compound & space group & system & theory & remark & result \\
\hline
MgO & #225 & Pt-on-Mg substitution, charge +2, atom: Mg with 6 O at 2.05 to 2.14 Å, 3.0 Å from the defect & PBEsol ΔSCF on r²SCAN geometries & such values missed their lab check, which had only other elements; the frozen core may make Mg's shifts 10 to 20% too large & core-level Mg 2p binding-energy shift (relative to the perfect crystal) 0.79 eV \\
h-BN & P63/mmc & C on B's site next to Mg on B's site, at the measured lattice, charge 0, atom: Mg with 4 N at 1.88 to 2.20 Å, part of the defect & r²SCAN ΔSCF & such values missed their lab check, which had only other elements; the frozen core may make Mg's shifts 10 to 20% too large & core-level Mg 2p binding-energy shift (relative to Mg on B's site at charge -1) 1.33 eV; initial-state part of the Mg 2p shift (relative to Mg on B's site at charge -1) 1.32 eV; final-state (screening) part of the Mg 2p shift (relative to Mg on B's site at charge -1) 0.01 eV \\
wurtzite GaN & - & complex formed by a Mg-on-Ga substitution and Li in an interstitial position, charge 0, atom: Mg with 4 N at 1.96 to 2.11 Å and 1 Li at 2.30 Å, part of the defect & r²SCAN ΔSCF & such values missed their lab check, which had only other elements; the frozen core may make Mg's shifts 10 to 20% too large & core-level Mg 2p binding-energy shift (relative to Mg on Ga's site at charge -1) 0.65 eV; initial-state part of the Mg 2p shift (relative to Mg on Ga's site at charge -1) 0.71 eV; final-state (screening) part of the Mg 2p shift (relative to Mg on Ga's site at charge -1) -0.06 eV \\